Calculated properties

## fcc Cu(111) on a rhombohedral LiTaO3(11-20) substrate
r²SCAN+rVV10 results
minimum interfacial distance: 1.95 angstrom
interface dipole: 0.788 eV

## vertical YOI/ZrS2 heterostructure of monolayers
r²SCAN+rVV10 with HSE06 band edges results
remark: this method failed a lab check: barrier for holes
VBO (bottom layer − the top layer): -0.139 eV

## fcc Al(111) on top of β-K2SO4(001)
r²SCAN+rVV10 with HSE06 band edges results
remark: this method failed a lab check: a barrier's change between two metals on one substrate
electron barrier height: 2.84 eV
hole barrier height: 4.74 eV

## hexagonal AgCoO2(0001)/orthorhombic TlF3(010) heterojunction
r²SCAN+rVV10 with HSE06 band edges results
VBO (film − the substrate): 2.56 eV
CBO (film − the substrate): 2.12 eV

## ZrS3 bilayer
r²SCAN+rVV10 results
interfacial normal stiffness: 62.6 GPa/nm
shear stiffness per unit area: 18.4 GPa/nm
interlayer gap between outermost atomic planes: 3.03 angstrom

## tetragonal Zr2Ni(101) on a tetragonal ZrSiSe(001) substrate
r²SCAN+rVV10 results
separation work: 1.77 J/m2
minimum interfacial distance: 2.43 angstrom
contact potential difference Φ(film) − Φ(substrate): -1.34 eV

## La–AlSb(110) interface
r2SCAN meta-GGA results
interface energy per unit area: -2.87 J/m2

## In0.625Al0.125Ga0.25As0.6875Sb0.3125/In0.4375Al0.5625As on InP(001)
HSE06 + spin-orbit coupling results
CBO (second layer − the first layer): 0.381 eV
VBO (first layer − the second layer): 0.684 eV
theoretical band gap Eg of the first layer: 0.463 eV
theoretical band gap Eg of the second layer: 1.53 eV

## fcc Ni(111) on a trigonal BaMg2P2(10-11) substrate
r²SCAN+rVV10 results
minimum interfacial distance: 2.32 angstrom
interface dipole: 2.54 eV

## amorphous NbYO4/4H-SiC gate stack
r²SCAN with hybrid band edges results
remark: a learned potential made the glass
VBO (semiconductor − the insulator): 2.58 eV

## tetragonal CuAlSe2(110) on a cubic GaN(110) substrate
r²SCAN+rVV10 results
separation work: 0.941 J/m2
minimum interfacial distance: 1.88 angstrom
interface dipole: 0.682 eV

## cubic Ar(111) on a cubic CeO2(111) substrate
r²SCAN+rVV10 results
separation work: 0.177 J/m2
minimum interfacial distance: 3.61 angstrom
interface dipole: -0.328 eV

## hexagonal C(0001) on an orthorhombic Si2N2O(010) substrate
r²SCAN+rVV10 results
minimum interfacial distance: 3.06 angstrom
interface dipole: -0.429 eV

## Nb2V in I4/mmm, (110)-oriented surface
r2SCAN meta-GGA results
surface energy per unit area: 2.19 J/m2

## P63/mmc AuSn(10-11) on P4/nmm Ba2OTe(001)
r²SCAN+rVV10 results
minimum interfacial distance: 2.70 angstrom
interface dipole: 1.65 eV

## tetragonal SnO2(110)/cubic BeS(110) heterojunction
r²SCAN+rVV10 with HSE06 band edges results
VBO (film − the substrate): -1.82 eV
CBO (film − the substrate): -3.05 eV

## cubic FeCo(110) on top of cubic CdS(110)
r²SCAN+rVV10 with HSE06 band edges results
remark: this method failed a lab check: a barrier's change between two metals on one substrate
electron barrier height: -0.201 eV
hole barrier height: 2.31 eV

## orthorhombic La2TiO5(001)/trigonal CaCd2As2(0001) heterojunction
r²SCAN+rVV10 with HSE06 band edges results
VBO (film − the substrate): -3.17 eV
CBO (film − the substrate): 1.02 eV

## hexagonal CdSe(10-10) on a cubic PbS(100) substrate, fit 2
r²SCAN+rVV10 results
separation work: 0.393 J/m2
minimum interfacial distance: 2.63 angstrom
interface dipole: 1.02 eV

## I41/amd YPO4(110) on R-3m YOF(0001)
r²SCAN+rVV10 with HSE06 band edges results
VBO (film − the substrate): -0.554 eV
CBO (film − the substrate): 0.657 eV

## fluorite CaF2(111)/β-BaCu4S3(010) heterojunction
r²SCAN+rVV10 with HSE06 band edges results
VBO (film − the substrate): -6.37 eV
CBO (film − the substrate): 2.26 eV

## P63/mmc Er(10-10) on Pnma LaAsTe(001)
r²SCAN+rVV10 results
remark: this method failed a lab check: work of separation
separation work: 1.73 J/m2

## Ru(0001)/1L-PtTe2
r²SCAN+rVV10 with HSE06 band edges results
remark: this method failed a lab check: a barrier's change between two contacts, against spectra
electron barrier height: 1.03 eV
hole barrier height: -0.375 eV

## fcc Pt(111) on a hcp Os(0001) substrate
r²SCAN+rVV10 results
separation work: 5.48 J/m2
minimum interfacial distance: 2.73 angstrom
contact potential difference Φ(film) − Φ(substrate): 0.378 eV